Q: What does DFT (r2SCAN) give for Pt4Rh5CuRu10 (Cm) (middle pair) (remark: doubtful)?
A: The E_int of the pair (< 0 for attraction) is -0.017 eV.